First-principles data

t-ZrO2, (100) slab, 7.2 Å film by revPBE (remark: doubtful: it includes the strain energy of another functional's geometry) => E_surf 0.7 J/m² [experiment: ZrO2 (tetragonal, P42/nmc): mean surface energy 0.9 J/m² (powder, nanostructure, surface enthalpy, nanocrystalline, area from XRD crystallite size, oxide melt solution calorimetry)]
InSb3Te6, As-for-Te substitution (As(Te)) (site 5 of 6) in a sheet, 1 in 12 by GGA-PBEsol (remark: doubtful) => E_vac − E_F 4.9 eV
In2GaAlAs4 in Cm, (010) slab, 8.3 Å film by GGA-PBEsol => mean nearest-neighbour distance 2.488 angstrom, distance between the top and bottom atomic planes of the slab 6.899 angstrom, minimum nearest-neighbour distance 2.426 angstrom
sinoite (Si2N2O), (010) slab, 8.3 Å film by GGA-PBEsol => valence band maximum below the vacuum level 6.6 eV
Cs2FI in P4/mbm by vdW-DF-C09 => calculated energy gap 3.4 eV
TiSSe in P3m1, nanosheet, 5 layers by DFT-LDA (remark: doubtful) => E_vac − E_F 5.8 eV
In4AlGaPAs5 in Cm by SevenNet-l3i5 (machine-learned potential) => shear modulus (VRH average) 25.95 GPa, modulus of elasticity (Hill average) 67.20 GPa, frequency of the highest optical mode at Γ in the computed cell 374.5 cm⁻¹, enthalpy of mixing ΔH_mix from the Cm end members In4Ga2PAs5 and In4Al2PAs5 -0.624 meV/atom, Poisson's ratio ν_H in the Hill approximation 0.295, theoretical Vickers hardness (H_v, empirical model) 3.919 GPa
ferroelectric LiNbO3 by GGA-PBE => a-axis length 5.186 angstrom, cell parameter along the c axis 14.00 angstrom, density ρ 4.517 g/cm3, mean nearest-neighbour distance 1.924 angstrom, minimum nearest-neighbour distance 1.885 angstrom [experiment: a = 5.148, c = 13.863 Å (297 K), density 4.628 g/cm³ (ilmenite, single crystal)]
SiGe in P21/m, Ga-for-Si substitution (Ga(Si)) (next to 1 Ge and 3 Si), under -1.2% of biaxial strain in the (001) plane ({110} on the underlying cubic axes), 25% Ga by DFT-LDA => calculated largest energy gap near the Fermi level 0.283 eV, calculated HOMO-LUMO gap 0.000 eV [experiment: Si0.5Ge0.5 (alloy, amorphous): optical gap 1.45 eV (film, hydrogenated a-Si,Ge:H, about 50 at.% Ge, glow discharge, Tauc plot)]
cristobalite SiO2 in P41212, (100) slab, 10.1 Å film by PW91 (remark: doubtful: it includes the strain energy of another functional's geometry) => E_surf 1.9 J/m² [experiment: SiO2 (amorphous): mean surface energy 0.27 J/m² (surface enthalpy)]
O3-NaScO2 in R-3m, (11-20) slab, 9.4 Å film by GGA-PBEsol => mean nearest-neighbour distance 2.103 angstrom, distance between the top and bottom atomic planes of the slab 7.946 angstrom, minimum nearest-neighbour distance 1.975 angstrom
CuGaW2O8 in P2 by r2SCAN meta-GGA => a-axis length 4.610 angstrom, unit cell dimension b 5.649 angstrom, cell parameter along the c axis 4.926 angstrom, conventional-cell β 90.60 degrees